First-principles data

1. Bi3SbTe6 (Cm): HSE06@PBE theoretical E_gap 0.43 eV